formula  case  method  remark  NQCC C_Q for Ga-71 [MHz]  electric field gradient asymmetry parameter
low-density a-InGaZnO4 model with ρ = 5.53 g·cm⁻³  Ga atom (bonded to 4 O; 3.53 Å from the defect) at an O vacancy (charge +2; the missing O was bonded to 3 In and 1 Zn; nearest metals In at 2.2 Å, In at 2.4 Å, In at 2.8 Å, In at 3.3 Å and Zn at 3.5 Å)  r2SCAN meta-GGA  such values missed their lab check; a learned potential made the glass; includes a lasting rearrangement of the glass  -14.0  0.31